Computed values

Cs2KNa2ReO6 (space group #12) by r²SCAN → distance to the next valence band 0.06 eV
Ga2O3 (space group Ia-3) by r²SCAN → distance to the next valence band 0.00 eV
Na2Mg2BiP (space group #99) by r²SCAN → distance to the next valence band 0.00 eV
SrPbZn2O2S2 (space group #156) by r²SCAN → distance to the next valence band 0.00 eV
Tl2CdI2Cl2 (space group #139) by r²SCAN+rVV10 → distance to the next valence band 0.01 eV
NaBaGaSe3 (space group Pnma) by r²SCAN+rVV10 → distance to the next valence band 0.00 eV
Mg3Hg2Se5 (space group I-4m2) by r²SCAN+rVV10 → distance to the next valence band 0.00 eV
NaP (space group #19) by r²SCAN → distance to the next valence band 0.37 eV
C41H35FeNP2 (space group #1) by r²SCAN+rVV10 → distance to the next valence band 0.39 eV
Er2Te4SO14 (space group #2) by r²SCAN → distance to the next valence band 0.01 eV
C3H15Mo3N3S4 (space group #2) by r²SCAN+rVV10 → distance to the next valence band 0.00 eV
KSrVO4 (space group #62) by r²SCAN → distance to the next valence band 0.00 eV
Rb2Ga2Sb2Se (space group #12) by r²SCAN+rVV10 → distance to the next valence band 0.25 eV
Pm3MgAlS7 (space group #173) by r²SCAN → distance to the next valence band 0.00 eV
ZnCl2·3H2O (space group P-1) by r²SCAN+rVV10 → distance to the next valence band 0.07 eV
TlTiSbO4 (space group #11) by r²SCAN+rVV10 → distance to the next valence band 0.00 eV
Mg5TeSe4 (space group #156) by r²SCAN+rVV10 → distance to the next valence band 0.00 eV
BaRh2(SeO3)4 (space group #13) by r²SCAN → distance to the next valence band 0.00 eV
Sb(SO4)F3 (space group #19) by r²SCAN+rVV10 → distance to the next valence band 0.00 eV
RaTaF7 (space group P21/m) by r²SCAN → distance to the next valence band 0.00 eV
HgN3 (space group #14) by r²SCAN+rVV10 → distance to the next valence band 0.14 eV
Na3AsBr6 (space group P21/c) by r²SCAN+rVV10 → distance to the next valence band 0.00 eV
CsBaVO4 (space group #62) by r²SCAN → distance to the next valence band 0.00 eV
YBiO4 (space group #88) by r²SCAN → distance to the next valence band 0.00 eV